crystal  method  remark  0 K bond dissociation energy [eV]
cleavage of the GaF₂–Br bond in gas-phase GaF₂Br  CCSD(T)//ωB97X-D3(BJ)  not checked against measurements  3.60